a collision-limit estimate on CCSD(T)//PBE0-D3(BJ) predicts that the gas-phase reaction GaMe2(NSi2H6) → GaMe2 + NSi2H6 (NSi2H6: disilylamido) (remark: not checked against measurements) has a log10 of an upper bound on the high-pressure rate constant in s⁻¹ (200 °C) of -28.1, a log10 of an upper bound on the high-pressure rate constant in s⁻¹ (300 °C) of -19.8 and a log10 of an upper bound on the high-pressure rate constant in s⁻¹ (400 °C) of -14.0. HSE06 on r2SCAN geometries predicts that an O atom (bonded to 2 In and 1 Ga; to 3 In and 1 Ga without the defect; 3.14 Å from the defect) at an O vacancy holding one H (charge -1; as H on metal; the missing O was bonded to 1 In, 2 Ga and 1 Zn; nearest metals Zn at 1.6 Å, In at 2.0 Å, Ga at 2.3 Å, In at 3.2 Å and Ga at 3.4 Å) in low-density non-crystalline InGaZnO4 (mass density 5.24 g/cm³) (remark: such values missed their lab check; a learned potential made the glass; it may ionize in a larger cell; metals trap two of the electrons, and in HSE06 such forms are almost never as stable as charge +1) has a quadrupole coupling C_Q of ¹⁷O of 4.57 MHz.